DFT results

r²SCAN gives the complex formed by a F interstitial defect and a Hf dopant on a Zr site in monoclinic ZrO2 (No. 14) (charge -1, atom: F with 3 Zr at 2.18 to 2.44 Å and 6 O at 2.28 to 2.63 Å, part of the defect) a Bader charge of F (ground state) of -0.80 e.